Task: estimate the optPBE-vdW result for In substituting for Ge (4-fold site) in La2Zn4SnGe3 (C222) (1 in 9).
Answer: electronic DOS in a window of about ±0.4 eV centered on the Fermi energy 0.413 states/eV per atom

Task: estimate the PBEsol result for Mn6MoTi5(001) surface (Immm, orthorhombic) (film 18.7 angstroms in thickness).
Answer: electronic DOS in a window of about ±0.2 eV centered on the Fermi energy 1.001 states/eV per atom, near-EF spin polarization -7.33 % and max. atomic spin moment ms 1.653 Bohr magnetons

Task: estimate the HSE06 result for neutral interstitial Pd in Ca2Pd9Zr (P4/mmm, tetragonal) (cell size N_atoms = 24).
Answer: electronic DOS in a window of about ±0.4 eV centered on the Fermi energy 0.366 states/eV per atom

Q: What does r²SCAN+SOC give for GaInN2 (Pmc2_1, orthorhombic) (remark: doubtful: it includes the strain energy of another functional's geometry)?
A: The ΔEf is -0.34 eV per atom.

Q: What does PBEsol give for CoGePt(11-20) surface (P3m1, trigonal) (film 6.1 angstroms in thickness)?
A: The electronic DOS in a window of about ±0.2 eV centered on the Fermi energy is 0.973 states/eV per atom, the near-EF spin polarization is -47.48 % and the max. atomic spin moment ms is 1.708 Bohr magnetons.

Task: estimate the r²SCAN+rVV10 result for the (010) surface of LaScNiS3 (P21/m) (7.5 Å film).
Answer: calculated minimum vertical band gap 0.399 eV

Q: What does vdW-DF-cx give for Rb2NaRhBr6 (P-3m1)?
A: The calculated electronic band gap is 1.56 eV.

Q: What does HISS give for HfNTa2 (P4/nmm, tetragonal)?
A: The electronic DOS in a window of about ±0.4 eV centered on the Fermi energy is 0.420 states/eV per atom.

Task: estimate the SOGGA result for substitutional Rh on the Pd site in atokite (Pd3Sn) (1 out of 24) (remark: doubtful: it includes the strain energy of another functional's geometry).
Answer: substitutional energy 0.58 eV

Task: estimate the r²SCAN+SOC result for a neutral P vacancy defect in Cu3Na2P2Rb (R-3m, rhombohedral) (32-site supercell, all Δμ = 0 relative to the elemental phases) (remark: doubtful: it includes the strain energy of another functional's geometry).
Answer: formation enthalpy 3.36 eV

Task: estimate the BEEF-vdW result for a (001) film of Mg4Y3Cu2 (about 8 Å thick (on the ordered crystal's own axes), with La for the outermost Y).
Answer: vacuum work function 3.03 eV

Task: estimate the r2SCAN result for Ga substituting for W in scheelite-type BaWO4 (I41/a) (1 in 8).
Answer: substitutional energy 9.38 eV

Q: What does PET-OMat-S+D3(BJ) (machine-learned potential) give for H6Rb3Rh (Fm-3m, cubic)?
A: The incompressibility is 26 GPa.

Task: estimate the TASK result for As3Cl3SSe2 (R3, rhombohedral).
Answer: reciprocal of the direction-averaged inverse hole effective mass 1.283 mₑ

Q: What does r²SCAN+rVV10 give for substitutional Cu on the Ag site in AgAlO2 (P6_3/mmc, hexagonal) (1 out of 8)?
A: The substitutional energy is -0.20 eV.

Q: What does TASK give for substitutional Te on the Se site (site 2 of 5) in a sheet of Mo3Se10W2 (1 out of 20) (remark: doubtful)?
A: The ionization potential is 5.18 eV.

Q: What does PBEsol give for CaIn2(11-20) surface (P6_3/mmc, hexagonal) (film 4.9 angstroms in thickness)?
A: The calculated electronic band gap is 0.00 eV.

Q: What does HSE06 give for CaCu6Sb4 (P3, trigonal)?
A: The electronic DOS in a window of about ±0.4 eV centered on the Fermi energy is 0.306 states/eV per atom.

Q: What does MACE-MPA-0 (machine-learned potential) give for a neutral Al-on-Co antisite defect (next to 7 Al and 1 Ti) in Al5Co6Ti (Cmmm, orthorhombic) (36-site supercell, all Δμ = 0 relative to the elemental phases)?
A: The formation enthalpy is 1.60 eV.

Q: What does PBEsol give for In substituting for Ga in Mn3Ga (P21/m) (1 in 8) (remark: doubtful)?
A: The unit cell dimension a is 5.082 Å, the b lattice parameter is 4.158 Å, the c-axis length is 5.086 Å, the mean dopant-site bond length (CN = 12) is 2.653 Å and the per-atom volume change ΔV/V0 is 2.285 %.

Task: estimate the AM05 result for Ca6Li2N3NaTe3 (C2/m, monoclinic) (remark: doubtful: it includes the strain energy of another functional's geometry).
Answer: mixing energy relative to LiCa2NTe and NaCa2NTe in the P4/mmm structure 0.544 meV per atom

Task: estimate the PET-MAD-S 1.6 (machine-learned potential) result for FrInO2 (I-42d, tetragonal).
Answer: mean atomic volume 21.9 Å³/atom

Q: What does HSE06 give for a neutral Zr vacancy defect in N3Nb2Zr (R32, rhombohedral) (48-site supercell, all Δμ = 0 relative to the elemental phases) (remark: doubtful: it includes the strain energy of another functional's geometry)?
A: The formation enthalpy is 3.10 eV.

Task: estimate the PBEsol result for AlAsCaO(11-20) surface (P6_3mc, hexagonal) (film 3.9 angstroms in thickness).
Answer: ionization potential 4.85 eV